Simulation summary

compound  case  theory  remark  reaction energy of the conversion [eV]
bare CoO(100)  reaction Co* + HfCl4(g) → [1 Hf in Co's place, with 2 Cl adsorbed]* + CoCl2(g) at a top Co atom (originally bonded to 5 O), 1.42 nm² cell  HSE06-D3(BJ)//r²SCAN+rVV10  not checked against measurements  -1.94
(110)-oriented rutile TiO2 with a bare surface  reaction Ti* + GeCl4(g) → [1 Ge in Ti's place]* + TiCl4(g) at a top Ti atom (originally bonded to 5 O), simulation cell with a 1.15 nm² cross-section parallel to the surface  HSE06-D3(BJ)//r²SCAN+rVV10  not checked against measurements; sensitive to the slab's thickness  1.23
adsorbate-free Cu2O(111)  reaction Cu* + TaCl5(g) → [1 Ta in Cu's place, with 4 Cl adsorbed]* + CuCl(g) at a top Cu atom (originally bonded to 1 O), simulation cell with a 1.24 nm² cross-section parallel to the surface  HSE06-D3(BJ)//r²SCAN+rVV10  not checked against measurements; a state may be metastable; another spin state is close in energy; its electronic state is in doubt; the new atom lies far from the old one's site  -1.83
(110)-oriented rutile SnO2 with a bare surface  reaction Sn* + 2 GaCl3(g) → [2 Ga in Sn's place, with 2 Cl adsorbed]* + SnCl4(g) at a top Sn atom (originally bonded to 5 O), simulation cell with a 1.29 nm² cross-section parallel to the surface  rev-vdW-DF2//r²SCAN+rVV10  not checked against measurements; sensitive to the slab's thickness; the new atom lies far from the old one's site  -2.47